Computed values

Q: What does r2SCAN give for orthorhombic HfCoGe (Pnma, orthorhombic)?
A: The crystallographic density Dx is 11.35 g/cm³, the E_hull (compound itself excluded from the hull) is -75 meV per atom, the cohesion energy is 5.62 eV atom⁻¹ and the total density of states (TDOS) at EF is 0.41 per eV per atom.